DFT results

- La2InTe [Cmcm]: DFT (LDA) (remark: doubtful: it includes the strain energy of another functional's geometry) E_form -1.02 eV per atom
- TaNiGe [P6_3mc]: DFT (LDA) electronic DOS in a window of about ±0.2 eV centered on the Fermi energy 0.491 states/eV per atom
- BeAg2PbO4 [I-4]: MACE-MPA-0 (machine-learned potential) single-crystal elastic constant C44 18.67 GPa, Voigt-Reuss-Hill Poisson ratio ν_VRH 0.401, longitudinal wave velocity of the polycrystalline aggregate 3.845 km s⁻¹, speed of sound (shear waves, polycrystal) 1.561 km s⁻¹, Debye temperature ΘD from the average sound velocity 217.7 K
- ZrV2Ga4 [I4/mmm]: DFT (r2SCAN) calculated energy gap 0.00 eV
- Ti3Ru [Immm]: PET-MAD-S 1.6 (machine-learned potential) lowest q = 0 optical phonon frequency ν_opt (minus sign if imaginary) 172.4 cm^-1
- Ta8In [I4/mmm]: hybrid DFT (HSE06) E_form -0.01 eV per atom
- dilithium peroxide (LiO) [P-62m], pressure: 9 GPa: DFT (r2SCAN) volume change -8.667 %
- SrBiSbSnO6 [R3]: MACE-MPA-0 (machine-learned potential) maximum zone-centre phonon frequency ω_max of the modelled cell 587.1 cm^-1